first intermediate in the aqueous cleavage of the Sn-O bond of Sn(CH3)2(OH)-OSn(OH)2CH3 (a cluster model of a tin-oxo resist) by HF, 3 further explicit waters, etchant at 1 mol/L, a path on which the metal first binds the new group; at this point: with the bond whole and a new group other than water on the metal | ωB97M-V/SMD//B3LYP-D4 | Sn-O Wiberg bond order (bond to the leaving group) 0.63 | intrinsic atomic orbital charge on the central Sn 1.75 e | intrinsic atomic orbital charge on the leaving O -1.00 e | Sn-F Wiberg bond order (new bond) 0.38
second transition state in the aqueous cleavage of the Sn-O bond of Sn(OH)3-OSn(OH)3 (a cluster model of SnO2) by oxalic acid, 3 further explicit waters, etchant at 1 mol/L, a path on which the metal first binds the new group; at this point: Sn-O forms | ωB97M-V/SMD//B3LYP-D4 | Sn-O Wiberg bond order (bond to the leaving group) 0.44 | intrinsic atomic orbital charge on the central Sn 1.97 e | intrinsic atomic orbital charge on the leaving O -0.83 e | Sn-O Wiberg bond order (forming bond) 0.06